the aqueous cleavage of the Si-N bond of Si(NH2)2F-NHSiH3 (a cluster model of silicon nitride) by water, 4 further explicit waters, in pure water, associative path by ωB97M-V/SMD//B3LYP-D4 (remark: this method missed its lab check; the change with temperature is unreliable; ωB97M-V's Si-N barriers are far below those from measured etch rates) => Δ‡G at 80 °C (greatest increase from the reactants or any preceding local minimum) 70.8 kJ mol⁻¹, log10(k_Eyring/s⁻¹) per bond at 80 °C in pure water 2.4, Δ‡G at 160 °C (greatest increase from the reactants or any preceding local minimum) 87.8 kJ mol⁻¹, log10(k_Eyring/s⁻¹) per bond at 160 °C in pure water 2.4
acidic Si–N hydrolysis (cluster: Si(NH2)3-N(CH3)2, model for: SiCN, etchant: aq. H3O⁺), 3 further explicit waters, etchant at 1 mol/L, associative path by ωB97M-V/SMD//B3LYP-D4 (remark: this method missed its lab check; the change with temperature is unreliable; probably overstates the barrier, as another protonated group would leave first; ωB97M-V's Si-N barriers are far below those from measured etch rates) => Δ‡G at 80 °C (greatest increase from the reactants or any preceding local minimum) 38.1 kJ mol⁻¹, log10 of the Eyring rate constant per bond (s⁻¹) at 80 °C and 1 M etchant 7.2, Δ‡G at 160 °C (greatest increase from the reactants or any preceding local minimum) 43.4 kJ mol⁻¹, log10 of the Eyring rate constant per bond (s⁻¹) at 160 °C and 1 M etchant 7.7
aqueous cleavage of the Si-Si bond of Si(AsH2)(SiH3)(OH)-SiH3 (a cluster model of silicon with arsenic) by OH⁻, 3 further explicit waters, etchant at 1 mol/L, associative path by ωB97M-V/SMD//B3LYP-D4 (remark: this method missed its lab check; the change with temperature is unreliable) => Δ‡G at 80 °C (greatest increase from the reactants or any preceding local minimum) 56.9 kJ mol⁻¹, log10 of the Eyring rate constant per bond (s⁻¹) at 80 °C and 1 M etchant 4.4
H2PO4⁻ attack on Zn(OH)(H2O)2–OZn(OH)(H2O)2 with Zn–O bond rupture in water (molecular model of indium, gallium, zinc or tin oxides such as IGZO or ITO), 3 further explicit waters, etchant at 1 mol/L, a path on which the metal first binds the new group by ωB97M-V/SMD//B3LYP-D4 (remark: this method missed its lab check; the change with temperature is unreliable; the metal has fewer neighbors than in many solids, so may react far more easily than its film; the metal may hold too few waters; ωB97M-V's barriers on metals are below measured ones; forms with a further bridge, which can be much lower, were left out) => Δ‡G at 80 °C (greatest increase from the reactants or any preceding local minimum) 29.6 kJ mol⁻¹, log10 of the Eyring rate constant per bond (s⁻¹) at 80 °C and 1 M etchant 8.5, Δ‡G at 160 °C (greatest increase from the reactants or any preceding local minimum) 31.3 kJ mol⁻¹, log10 of the Eyring rate constant per bond (s⁻¹) at 160 °C and 1 M etchant 9.2